First-principles data

crystal  method  D_calc [g/cm^3]  mean nearest-neighbour distance [Å]  cell parameter a [Å]  Ga–neighbour distance averaged over the 4 closest atoms [Å]  In–neighbour distance averaged over the 4 closest atoms [Å]
luzonite-type In0.25Ga0.75P  PBEsol  4.357  2.387  5.547  2.371  2.500